Computed values

| crystal | space group | functional | bulk modulus B [GPa] |
|---|---|---|---|
| K3TeCl | #11 | r2SCAN+rVV10 | 14 |